Calculated properties

[DD-r2SCAN] HfO2 in Pca21, In on Hf's site, net spin 0 μB at charge -1 and 1 μB at charge -2 (remark: one charge is never the lowest (negative U); the host itself traps this carrier about as well): (−1/−2) double acceptor level above the valence band = 6.58 eV, (−1/−2) double acceptor level below the conduction band = 0.29 eV
[HSE06 on r2SCAN geometries] amorphous In-Ga-Zn-O (In:Ga:Zn = 2:3:1), O atom (bonded to 1 In and 2 Ga; 3.84 Å from the defect) at an O vacancy (charge 0; the missing O was bonded to 3 In; nearest metals In at 1.4 Å, In at 2.1 Å, In at 2.2 Å, Ga at 3.1 Å and Zn at 3.3 Å) (remark: such values missed their lab check; a learned potential made the glass; the sign means little, as η is near 1): NQCC C_Q for ¹⁷O = 5.49 MHz
[r2SCAN meta-GGA] amorphous Ga-Zn-O with Ga:Zn = 1:5, Zn atom (bonded to 4 O; 2.78 Å from the defect) at interstitial H (charge -1; as a hydroxyl; nearest metals Ga at 2.4 Å, Zn at 2.6 Å, Zn at 2.7 Å, Zn at 2.8 Å and Zn at 2.8 Å) (remark: not checked against measurements; a learned potential made the glass; metals trap two of the electrons, and in HSE06 such forms are almost never as stable as charge +1; includes a lasting rearrangement of the glass; without the cell's charged background, about 0.2 eV higher per unit of positive charge; with the core hole its sign may differ): ΔE_B(Zn 1s, initial state) with respect to the pristine-film Zn average = 0.40 eV, initial-state Zn 1s core-level shift (CLS) from the same atom's binding energy in the pristine structure = 0.17 eV
[optB88-vdW on rev-vdW-DF2 geometries] bare Co(0001), ordered monolayer of the thiol C12H10S (R-SH → RS* + ½ H2, R = biphenyl-4-yl), 3.17 molecules per nm², 1 per cell (remark: this kind of calculation missed its lab check; such changes were mostly too negative; noisy by about 0.05 eV): WF shift vs. uncoated substrate = -1.34 eV
[PBEsol on HSE06 geometries] antiferrodistortive strontium titanium trioxide, Ti-site Hg, charge -1, spin 1/2, about C1 symmetry, nucleus: Ti with 6 O at 1.86 to 2.03 Å, 3.95 Å from the atom with the most spin (remark: this charge is never the stable one; some of the distortion may be the host's own): isotropic HFCC of titanium-47 = -6.98 MHz, ⁴⁷Ti anisotropic hyperfine coupling b (A∥ = a + 2b) = -1.65 MHz, e²qQ/h of ⁴⁷Ti = -16.3 MHz, integrated spin magnetization in the atom's Voronoi volume = 0.015 electrons
[r2SCAN on HSE06 geometries] 3C-carborundum, Si-site Cu, 3C polytype, charge +1, spin 1, about C3v symmetry, nucleus: C with 4 Si at 1.89 Å, 4.73 Å from the atom with the most spin, mean of 3 alike: integrated spin magnetization in the atom's Voronoi volume = 0.025 electrons
[r2SCAN meta-GGA] amorphous In-Ga-O with In:Ga = 1:5, O atom (bonded to 1 In and 2 Ga; 2.83 Å from the defect) at interstitial H (charge -1; as H on metal; nearest metals Ga at 1.5 Å, Ga at 2.6 Å, Ga at 2.7 Å, In at 2.8 Å and Ga at 3.1 Å) (remark: not checked against measurements; a learned potential made the glass; usually not the lowest form at this charge; includes a lasting rearrangement of the glass; without the cell's charged background, about 0.2 eV higher per unit of positive charge; with the core hole its sign may differ): ΔE_B(O 1s, initial state) with respect to the pristine-film O average = -0.26 eV, initial-state O 1s core-level shift (CLS) from the same atom's binding energy in the pristine structure = 0.12 eV
[PBEsol ΔSCF on r2SCAN+rVV10 geometries] TiSi2(001) (Strukturbericht C54, clean surface), P atom (bonded to 3 Cl, and to Ti of the surface) of intact adsorbed PCl3, surface coverage 0.64 nm⁻² (remark: its lab check passed, but had no case like this; the thin slab distorts; the surface is metastable, as it has a lower form; at best metastable, as a reacted form is lower): P 2p3/2 core-level binding energy (CLBE, Fermi-level reference, aligned to one measured peak) = 131.88 eV
[DFT (PBEsol)] β-Si3N4(0001) with 6.0 NH2 and 6.0 NH per nm², band of the Si-N stretch of NH2 bonded to Si (mixed with the motion of the slab's own bonds; the lower in wavenumber of 2 such; one mode per cell) at the reacting site after the step Ru(dmbd)(CO)3 → Ru(dmbd)(CO)2* + CO (dmbd = 2,3-dimethylbutadiene), 1.5 nm² cell (remark: not checked against measurements; the product may have lower forms): surface-normal component of the infrared intensity per cell = 16 km/mol
[ωB97M-V//ωB97X-D3(BJ)] gas-phase insertion pathway from RuOF4 + SiCl2 to RuO(SiCl2F)F3 (remark: this method missed its lab check on transition metals' reaction enthalpies; a species has a lower, rearranged form): enthalpy change from reactants to products at 298 K = -366.6 kJ mol⁻¹, reaction Gibbs free energy (T = 100 °C, p = 1 bar) = -308.3 kJ mol⁻¹, reaction Gibbs free energy (T = 200 °C, p = 1 bar) = -291.8 kJ mol⁻¹, reaction Gibbs free energy (T = 300 °C, p = 1 bar) = -275.4 kJ mol⁻¹, reaction Gibbs free energy (T = 400 °C, p = 1 bar) = -259.0 kJ mol⁻¹
[B3LYP-D4/C-PCM] INT3 of Si-N bond cleavage in the Si₃N₄ cluster model SiF3-NHSiH3 by HF in aqueous solution, 6 further explicit waters, etchant at 1 mol/L, associative path; at this point: adduct: Si–N distance to the leaving group = 1.958 Å, internuclear separation R(Si–O) of the new bond = 1.836 Å, bond angle between the newly attached and departing groups = 89 °
[r2SCAN+rVV10] low-cristobalite SiO2 (101) facet terminated by single silanols at 4.9/nm², surface O atom (bonded to Si, and to V of the adsorbate; 0.3 Å below the adsorbate-free surface's top heavy atom) beside the adsorbed product of the step O-V(NMe2)3* + H2O → O-V(NMe2)2(OH)* + HNMe2 (earlier: V(NMe2)4 binds at O-H and loses NMe2 as HNMe2), surface coverage 0.61 nm⁻² (remark: the product may have lower forms): O-Si bond distance = 1.61 Å, length of the O-V bond to the adsorbed species = 1.81 Å